Nb3TiO6(21-34) surface (R-3), top layer Nb3TiO6, then Nb3TiO6; r²SCAN+U; surface formation energy 1.4 J m-2